First-principles data

Formula	System	Method	Remark	Result
α-quartz SiO2(0001), geminal silanol coverage 9.7 nm⁻²	reaction O-H* + InMe3 → O-InMe2* + CH4 (first ligand exchange), surface supercell of 1.44 nm²	ωB97M-V//r²SCAN+rVV10 with a CCSD(T) cluster correction	not checked against measurements	adsorption energy of the reactant before it reacts (negative values mean binding) -0.72 eV; net reaction energy including product desorption, from separated reactants to separated products -2.01 eV; reaction energy ΔE, separated reactants → adsorbed products (before desorption) -2.17 eV; product desorption energy 0.17 eV
H-Ge(111) surface with each top Ge atom singly terminated	etch step (*Ge)2GeCl2 + HCl(g) → (*Ge)GeCl3 + *GeH (HCl breaking the Ge-Ge back bond; once the site has reacted with 1 HCl), in-plane cell area of 1.25 nm²	rev-vdW-DF2//r²SCAN+rVV10	not checked against measurements	ΔE_ads prior to reaction (< 0 when bound) -0.26 eV; product energy relative to the separated reactants -0.01 eV
bare Si(111), with adatoms and rest atoms (2×2)	etch step CH3F(g) → CH3 (on 1 Si) + F (on 1 Si) (CH3F breaking its C-F bond), 1.54 nm² cell	r²SCAN+rVV10	not checked against measurements	ΔE_ads before reaction (negative if bound) -0.28 eV; reaction energy relative to the separated reactants -3.93 eV
β-Si3N4(0001) with NH2 and NH coverages of 6.0 and 6.0 nm⁻²	etch step (*N)2HfF2 + HF(g) → (*N)HfF3 + *NH (HF breaking the Hf-N back bond; once the site has reacted with 1 HF; Hf in place of the reacting Si atom; the site also has a dative bond to *NH; the site also has a dative bond to *NH2), in-plane cell area of 1.50 nm²	RPBE//r²SCAN+rVV10	not checked against measurements	ΔE_ads prior to reaction (< 0 when bound) -0.41 eV
hydroxylated α-Al2O3(0001) surface bearing 15.3 bridging OH per nm²	reaction O-H* + SiI4 → O-SiI3* + HI (first ligand exchange), simulation cell of area 1.37 nm²	r²SCAN+rVV10	not checked against measurements	ΔE_ads of the pre-reaction complex (negative when bound) -0.62 eV; reaction energy after byproduct desorption, relative to the separated reactants -0.37 eV; reaction energy from separated reactants to separated products at the most favorable site found -0.61 eV; ΔE (separated reactants → adsorbed products, before desorption) -0.80 eV; gaseous product desorption energy 0.42 eV